Within transition-state theory on ωB97M-V//r2SCAN+rVV10, the reaction [C4H9O3P]H* + HfCl4 → [C4H9O3P]HfCl3* + HCl at a full inhibitor layer of butylphosphonic acid (bound by BuPO3H2 + OH* → PC4H10O3* + H2O; 3.4 per nm²) on amorphous SiO2 with 4.1 OH per nm² (1.45 nm² cell, gas at 10 Pa) (remark: not checked against measurements; a chelated product may be lower; an unconfirmed saddle; one patch of a glass that a learned potential made; the separated products may be too high; the slab has a lower form; with estimated vibrations) is found to have a log10 of the net rate per site in s⁻¹ at 150 °C, for this reaction in the absence of competing ones of 1.4, a log10 of the net rate per site in s⁻¹ at 250 °C, for this reaction in the absence of competing ones of 3.6 and a log10 of the net rate per site in s⁻¹ at 350 °C, for this reaction in the absence of competing ones of 4.0.